{"compound": "InSb2Se3", "space_group": "P-3m1", "method": "r²SCAN+rVV10", "vibrational free energy at 50 K [meV per atom]": 19, "vibrational free energy at 100 K [meV per atom]": 12, "vibrational free energy at 200 K [meV per atom]": -17, "vibrational free energy at 298 K [meV per atom]": -58, "vibrational free energy at 600 K [meV per atom]": -226, "vibrational free energy at 1000 K [meV per atom]": -510}